According to DFT (r2SCAN), Ga₆IrSeTe (#189) has an energy relative to the P-62c order of 1.222 meV/atom.